Computed values

Compound, Symmetry, Case, Functional, Result, lab value
sulphotsumoite (Bi₃STe₂), -, "P on the S site, 1/6 substitution", PBE+D3(BJ), lattice constant a 4.281 Å; lattice constant c 23.35 Å; mean distance from the doped site to its 3 nearest neighbours 2.766 Å; change in volume per atom -0.694 %, -
Ge₆S₂Se₄Sn₃Te₃, Cm, -, GGA-PBE, formation energy -0.2 eV per atom, -
ordered FeS₀.₅Se₀.₅, P4mm, -, GGA-PBE, density of states within about 0.2 eV of the Fermi level 0.635 states/eV per atom; mean Fermi velocity 2.742 10⁵ m/s, -
NaCl-type sodium iodide, -, -, r2SCAN meta-GGA, formation energy -1.6 eV per atom, "formation enthalpy -287.9 kJ/mol (rock salt (B1), 298 K)"
Ga₃In₃S₂Se₄, -, "Cl on the S site (next to 2 Ga and 1 In) in a sheet, doped with 16.7% chlorine", GGA-PBEsol, height between the outermost atoms 5.173 Å; mean distance from the doped site to its 3 nearest neighbours 2.603 Å; change in area per atom 1.658 %, -
CuPt-ordered Ga₀.₅Al₀.₅As(112̄0) surface, -, 4.0 Å thick, MACE-MPA-0 (machine-learned potential), surface energy 0.6 J/m², -
gallium aluminum nitride (GaAl₅N₆), Cm, "Sn on the Al site (site 5 of 5), doped with 20% tin", DFT-LDA, lattice constant a 11.69 Å; lattice constant b 3.139 Å; lattice constant c 7.665 Å; mean distance from the doped site to its 4 nearest neighbours 2.138 Å; change in volume per atom 8.306 %, -
tetragonal WO3, P4/ncc, -, r2SCAN meta-GGA, formation energy -2.3 eV per atom, "WO3 (distorted ReO3 type): formation enthalpy -200 kcal/mol, or -2.168 eV/atom (298 K)"
ordered BiOBr₀.₅Cl₀.₅, Imma, "2D form, 2 ML", PBE+D3(BJ), cleavage energy 0.4 J/m², -
BiSb3Te6, Cm, "sheet, 1 layer", PBE+D3(BJ), ionization potential 4.3 eV, -
ordered Ga₀.₅Al₀.₅Sb, P3m1, -, SevenNet-0+D3(BJ) (machine-learned potential), formation energy -0.1 eV per atom, -
barium magnesium germanide (BaMgGe), -, "(100) surface slab, ca. 12 Å thick", GGA-PBEsol, work function 3.0 eV, -
gallium aluminum antimonide (Ga₂AlSb₃), P3m1, "neutral Al vacancy (site 1 of 2), 36 atoms/cell", r2SCAN+D4, calculated gap between filled and empty levels 0.000 eV, -
CoPd₂Ni intermetallic, Pmm2, "(110) face, 8.5 Å thick", r2SCAN meta-GGA, work function 4.9 eV, -
C11b CuHf₂(001) surface, -, 16.8 Å thick, r2SCAN meta-GGA, work function 3.8 eV, -
AsB₂Sb, R3m, "neutral B vacancy (next to 3 As and 1 Sb), pure-element reservoirs, 28-atom supercell", GGA-PBE, formation energy 1.4 eV, -